| compound | system | functional | remark | result |
|---|---|---|---|---|
| H-adsorbed InP(110) (θ = 5.4 H/nm², initially adsorbate-free surface) | reaction H(g) → H(surface), surface area of 1.47 nm² per cell | HSE06//r2SCAN+rVV10 | r2SCAN+rVV10 missed its lab check on metals | mean reaction energy (from zero up to this coverage) -2.47 eV |
| initially bare Ru(0001), after adsorbing 1.3 N per nm² | reaction NH3(g) → N(surface) + 3/2 H2(g), 0.76 nm² cell | r2SCAN+rVV10 | this method missed its lab check | mean reaction energy (from zero up to this coverage) -0.43 eV |
| initially unpassivated molybdenum (110) surface with nitrogen adsorbed to an areal density of 14.3 atoms/nm² | reaction N(g) → N(surface), surface area of 0.84 nm² per cell | RPBE//r2SCAN+rVV10 | r2SCAN+rVV10 missed its lab check; a rebuilt layer, which a real surface needn't reach | mean reaction energy (from zero up to this coverage) -5.93 eV |
| Cl-adsorbed NiSi(010) (3.5 atoms/nm² on the bare surface, Pnma setting with b shortest) | reaction HCl(g) → Cl(surface) + 1/2 H2(g), surface area of 1.13 nm² per cell | rev-vdW-DF2//r2SCAN+rVV10 | not checked against measurements; the starting surface has a lower form | mean reaction energy (from zero up to this coverage) -1.37 eV |
| initially bare Si(111), with adatoms and rest atoms (2×2), after adsorbing 15.6 H per nm² | reaction 1/2 H2(g) → H(surface), 1.53 nm² cell | r2SCAN+rVV10 | this method missed its lab check on metals; a rebuilt layer, which a real surface needn't reach | mean reaction energy (from zero up to this coverage) -0.51 eV; mean reaction energy (from 11.7 per nm² up to this coverage) 0.13 eV |
| initially bare β-Si3N4(10-10), after adsorbing 6.8 HCl per nm² | reaction HCl(g) → HCl(surface, split or whole), 1.32 nm² cell | rev-vdW-DF2//r2SCAN+rVV10 | not checked against measurements; a rebuilt layer, which a real surface needn't reach | mean reaction energy (from zero up to this coverage) -2.60 eV; mean reaction energy (from 4.5 per nm² up to this coverage) -0.59 eV |
| initially unpassivated nickel (100) surface with nitrogen adsorbed to an areal density of 1.0 atoms/nm² | reaction 1/2 N2(g) → N(surface), surface area of 0.96 nm² per cell | RPBE//r2SCAN+rVV10 | r2SCAN+rVV10 missed its lab check; its electronic state is in doubt | mean reaction energy (from zero up to this coverage) -0.56 eV |
| initially unpassivated copper (110) surface with hydrogen adsorbed to an areal density of 1.4 atoms/nm² | reaction H(g) → H(surface), surface area of 0.72 nm² per cell | r2SCAN+rVV10 | this method missed its lab check | mean reaction energy (from zero up to this coverage) -2.63 eV |